formula	symmetry	case	theory	result
Cd5S4Se	I4/m, no. 87	-1% [001] uniaxial strain	HSE03	calculated smallest direct gap 1.170 eV; median photon energy of the optical transitions 5.177 eV
Co5AlCu	I4mm	-0.8% biaxial strain in the (001) plane	EV93	net spin moment 1.0 μB per atom
NbMoCr3C2	Cm, no. 8	-2% [001] uniaxial strain	DFT-HSE06	calculated energy band gap 0.0 eV
Cd3Hg2Se4Te	Imm2, no. 44	-	DFT-PBEsol	formation enthalpy -0.4 eV/atom